r2SCAN ΔSCF on r2SCAN+rVV10 geometries run on amorphous SiO2 surface at a coverage of 4.1 OH per nm², Cl atom (in ClP; bonded to P) of the adsorbed product of the step O-H* + O-PCl2* → (O)2PCl* + HCl (earlier: PCl3 binds at O-H and loses Cl as HCl), adsorbed at a surface density of 0.69 × 10¹⁴ per cm² (remark: its lab check passed, but had no case like this; one small patch, and a learned potential made the glass; the surface is metastable, as it has a lower form; the product may have lower forms) finished: EB(Cl 2p3/2) (adsorbate-free surface E_vac = 0, calibrated to one experimental line) = 205.38 eV
r2SCAN+rVV10 run on OH-covered monoclinic HfO2(-111) (2.3 terminal OH nm⁻², 2.3 bridging OH nm⁻²), band of the skeletal bend at C bonded to two C and N (mixed with the skeletal bend at CH bonded to two C; skeletal bend at Hf bonded to N and six O; the 3rd highest in wavenumber of 3 such; one mode per cell) at the reacting site after the step OH* + aniline → NHPh* + H2O, lateral cell size 1.3 nm² (remark: the product may have lower forms) finished: contribution of the assigned motion to the band = 40 %